Calculated properties

Calculations on LuZrPd₂Sb₂ (P3̄m1, No. 164) with PBEsol+DMFT yield a largest screened d-shell local moment in the paramagnetic phase of 0.003 Bohr magnetons, a largest instantaneous d-electron local moment of 0.706 Bohr magnetons and a quasiparticle mass renormalisation of 1.008.
With PBEsol+DMFT, we obtain for LaPdNiZn (R3m, No. 160) a largest screened d-shell local moment in the paramagnetic phase of 0.067 Bohr magnetons, a largest instantaneous d-electron local moment of 0.957 Bohr magnetons and a quasiparticle mass renormalisation of 1.161.
With PBEsol+DMFT, we obtain for MgNb₂Ir₃ (P4/mmm, No. 123) a largest screened d-shell local moment in the paramagnetic phase of 0.131 Bohr magnetons, a largest instantaneous d-electron local moment of 1.709 Bohr magnetons and a quasiparticle mass renormalisation of 1.077.
Calculations on Hf₂TiMnAl₃ (P6mm, No. 183) (-1% axial strain in the [112̄0] direction) with PBEsol+DMFT yield a largest screened d-shell local moment in the paramagnetic phase of 1.966 Bohr magnetons, a largest instantaneous d-electron local moment of 2.741 Bohr magnetons and a quasiparticle mass renormalisation of 2.349.